First-principles data

Formula	Space group	Theory	Result
V6CoPd	Pm-3	r2SCAN	mean Bader basin volume (V) 11.3 Å³; mean Bader basin volume (Co) 16.5 Å³; mean Bader basin volume (Pd) 19.6 Å³
ordered RuGa0.2Al0.8	P4/mmm	r2SCAN	mean Bader basin volume (Ru) 20.5 Å³; mean Bader basin volume (Ga) 10.8 Å³; mean Bader basin volume (Al) 4.9 Å³
ScInSn2Cl8	P-1	r²SCAN+rVV10	mean Bader basin volume (Sc) 9.6 Å³; mean Bader basin volume (In) 29.8 Å³; mean Bader basin volume (Sn) 23.8 Å³; mean Bader basin volume (Cl) 29.5 Å³
MnPd6Ag3	P2_1/m	r2SCAN	mean Bader basin volume (Mn) 11.3 Å³; mean Bader basin volume (Pd) 16.4 Å³; mean Bader basin volume (Ag) 15.5 Å³
Pd6CuIn3	P2_1/m	r2SCAN	mean Bader basin volume (Pd) 17.1 Å³; mean Bader basin volume (Cu) 12.2 Å³; mean Bader basin volume (In) 15.2 Å³
RhPd2In6	P-3m1	r2SCAN	mean Bader basin volume (Rh) 22.1 Å³; mean Bader basin volume (Pd) 22.1 Å³; mean Bader basin volume (In) 21.2 Å³
Sr2Sb2S5	Ima2	r²SCAN+rVV10	mean Bader basin volume (Sr) 20.2 Å³; mean Bader basin volume (Sb) 23.7 Å³; mean Bader basin volume (S) 32.1 Å³
CsPa2Br8	P-1	r²SCAN+rVV10	mean Bader basin volume (Cs) 39.6 Å³; mean Bader basin volume (Pa) 22.1 Å³; mean Bader basin volume (Br) 39.7 Å³
AgCrTaS4	Imma	r2SCAN	mean Bader basin volume (Ag) 20.9 Å³; mean Bader basin volume (Cr) 10.3 Å³; mean Bader basin volume (Ta) 12.7 Å³; mean Bader basin volume (S) 23.4 Å³
LaRhSn5	P4/mmm	r2SCAN	mean Bader basin volume (La) 22.3 Å³; mean Bader basin volume (Rh) 20.5 Å³; mean Bader basin volume (Sn) 26.1 Å³
KNa2BiBr6	R3	r²SCAN+rVV10	mean Bader basin volume (K) 21.9 Å³; mean Bader basin volume (Na) 9.6 Å³; mean Bader basin volume (Bi) 22.4 Å³; mean Bader basin volume (Br) 42.9 Å³
La2Ni3AgSb4	P-4m2	r2SCAN	mean Bader basin volume (La) 22.7 Å³; mean Bader basin volume (Ni) 15.7 Å³; mean Bader basin volume (Ag) 19.6 Å³; mean Bader basin volume (Sb) 25.3 Å³
Ni2VGa	P4/mmm	r2SCAN	mean Bader basin volume (Ni) 13.0 Å³; mean Bader basin volume (V) 10.4 Å³; mean Bader basin volume (Ga) 11.7 Å³
Ge2IrTe2Se2	C2/m	r²SCAN+rVV10	mean Bader basin volume (Ge) 17.4 Å³; mean Bader basin volume (Ir) 20.4 Å³; mean Bader basin volume (Te) 28.7 Å³; mean Bader basin volume (Se) 28.4 Å³
Zr4GaC3	P6_3/mmc	r2SCAN	mean Bader basin volume (Zr) 12.7 Å³; mean Bader basin volume (Ga) 25.4 Å³; mean Bader basin volume (C) 14.8 Å³
LaSnSb2	P4/nmm	r²SCAN+rVV10	mean Bader basin volume (La) 23.3 Å³; mean Bader basin volume (Sn) 28.5 Å³; mean Bader basin volume (Sb) 32.8 Å³